Simulation summary

Q: What does a mean-field microkinetic model on optB88-vdW//rev-vdW-DF2 (worse than guessing on published processes) give for thermal ALD of Ni2Al3 on Al-terminated Ni2Al3(10-11) from Ni(iPr-amd)2, then Al(CH3CH(CH2)CH3)3 (doses: 10 Pa for 2 s then 100 Pa for 10 s, with 5 s purges, iPr-amd: N,N'-diisopropylacetamidinate) (remark: this model missed its lab check; the precursor already loosens a ligand as it lands; the model has no sink for the precursor's carbon, so any that stays limits growth; saturation is unsure, as dense layers rebuild the surface; the cycles deposit an excess of the co-reactant's metal, off the film's composition, with solid C favoured; the co-reactant alone keeps depositing its own metal)?
A: The net number of Al atoms deposited per unit area per cycle at 400 °C is 370 atoms/nm² and the net number of Ni atoms deposited per unit area per cycle at 400 °C is 0.60 atoms/nm².